[r2SCAN ΔSCF on r2SCAN+rVV10 geometries] clean RuAl(110) surface, surface Ru atom (bonded to 6 Al and 4 Ru, and to O of the adsorbate; 0.1 Å above the adsorbate-free surface's top heavy atom; one of 4 alike) beside intact adsorbed RuO4, adsorbate coverage of 1.00 per nm² (remark: its lab check passed, but had no case like this; partly dissociated, with a bond stretched by over 18%; at best metastable, as a reacted form is lower): Ru 3d5/2 chemical shift referenced to the substrate's own Ru 3d5/2 line = 0.28 eV, Ru 3d5/2 CLS in the initial-state approximation, relative to the substrate peak = 0.42 eV, core-hole screening contribution to the Ru 3d5/2 BE shift relative to the substrate signal = -0.14 eV